Formula & Space group & System & Theory & Remark & Substitution energy [eV] \\
\hline
LiLa2FeO6 & R-3 & Br substituting for Fe, 1 in 4 & optB88-vdW & not the ground state; doubtful: it includes the strain energy of another functional's geometry & 5.85 \\
trigonal Ba₃Si₆N₂O₁₂ & P3̄ & C atom occupying a N lattice site, 1 out of 4 & HSE06 & doubtful: two programs disagree under PBEsol & 4.13 \\
monoclinic Sb₂AsS₂ & C2/m & Nb atom occupying a Sb lattice site (3-fold site), 1 out of 12 & r2SCAN+rVV10 & doubtful: it includes the strain energy of another functional's geometry & 0.76 \\
triclinic W₂Se₃Te & P1 & Bi atom occupying a Se lattice site (site 5 of 6), 1 out of 12 & LAK & doubtful: it includes the strain energy of another functional's geometry & 2.52 \\
CuAl2-type AgIn₂ & - & Co atom occupying an In lattice site, 1 out of 16 & PBEsol & - & 1.43 \\
sphalerite (ZnS) & - & W atom occupying a Zn lattice site, 1 out of 16 & vdW-DF & - & 4.49 \\
tetragonal HgGeSb₂ & I4̄2d & Al atom occupying a Ge lattice site, 1 out of 10 & BLYP & doubtful: it includes the strain energy of another functional's geometry & -0.76 \\
Pt2Al3 & P-3m1 & Fe substituting for Al (6-fold site), 1 in 18 & r²SCAN & - & 1.80 \\
rhombohedral Ti₅Al₂CN₂ & R3̄m & Pb atom occupying a Ti lattice site (next to 6 N), 1 out of 20 & vdW-DF2 & doubtful: it includes the strain energy of another functional's geometry & 8.96 \\
PdIn & Pm-3m & Y substituting for Pd, 1 in 16 & PBEsol & - & 0.97 \\
tetragonal Be₂SnSiAs₄ & I4̄ & Mg atom occupying a Be lattice site (site 2 of 2), 1 out of 10 & PBEsol+D3(BJ) & doubtful: it includes the strain energy of another functional's geometry & -0.17 \\
monoclinic In₇GaTe₄Se₄ & Pm & S atom occupying a Te lattice site (site 1 of 4), 1 out of 8 & r2SCAN+D3(BJ) & - & -0.72 \\
tetragonal Y₂HfIr₃ & P4/mmm & Ag atom occupying an Ir lattice site (12-fold site), 1 out of 27 & HSE06 & - & 1.33 \\
tetragonal LaBiO₂Te & I4mm & Pb atom occupying a Bi lattice site, 1 out of 5 & PBEsol+D3(BJ) & doubtful: it includes the strain energy of another functional's geometry & 0.60 \\
tetragonal Cs₂RbNbOF₅ & I4mm & Ta atom occupying a Nb lattice site, 1 out of 4 & r²SCAN & doubtful: a missing or small moment may come from starting with too little spin, or none & 0.04 \\
monoclinic LaSbP₂ & Cm & Ba atom occupying a La lattice site, 1 out of 9 & r²SCAN & - & 1.75 \\